- LiLuMgSe3 (#160): r²SCAN+rVV10 D_calc 5.27 g/cc, energy relative to competing phases 36 meV atom⁻¹, cohesive energy (E_coh) 4.42 eV per atom
- LaAsO4 (I41/a): HSE06 hybrid DFT calculated minimum direct band gap 6.28 eV
- Li2SiF6 (P-31m): r2SCAN meta-GGA D_calc 3.20 g/cc, energy relative to competing phases 29 meV atom⁻¹, cohesive energy (E_coh) 4.81 eV per atom [lab value: Li2SiF6 (hexagonal, P321): density 2.8 g/cm³]
- AlCrLi2S4 (#13): DFT (PBE) D_calc 2.88 g/cc, energy relative to competing phases 29 meV atom⁻¹, cohesive energy (E_coh) 4.01 eV per atom
- Mn3N4Re (#215): r2SCAN meta-GGA formation energy per atom -0.42 eV per atom
- GdH3Rh (#221): r2SCAN meta-GGA total magnetic moment per atom 1.50 μB per atom
- AgCrO8S2 (#12): r²SCAN+U calculated minimum direct band gap 2.65 eV
- Na2MnNiP2 (P4/nmm): r2SCAN meta-GGA total magnetic moment per atom 0.00 μB per atom
- F6GdLa (#187): HSE06 hybrid DFT calculated minimum direct band gap 8.89 eV, D_calc 6.53 g/cc
- In2S3 (R-3c): r2SCAN meta-GGA formation energy per atom -0.75 eV per atom [lab value: In2S3 (I41/amd): formation enthalpy -355.8 kJ/mol (298 K)]
- Cs2TeF6 (P-3m1): HSE06 hybrid DFT calculated minimum direct band gap 5.21 eV
- GaMnSi (#129): r2SCAN meta-GGA formation energy per atom -0.17 eV per atom
- CsF12Mn4 (#146): DFT (PBE) formation energy per atom -2.53 eV per atom
- Au3KS2 (#164): HSE06 hybrid DFT total magnetic moment per atom 0.00 μB per atom
- N3P2RbSe (#4): r²SCAN+rVV10 shear modulus 22 GPa, E-modulus 57 GPa
- Sc3Ti2Sn3 (P63/mcm): DFT (PBE) D_calc 5.66 g/cc, energy relative to competing phases -21 meV atom⁻¹, cohesive energy (E_coh) 4.63 eV per atom, N(E_F) 1.01 per eV per atom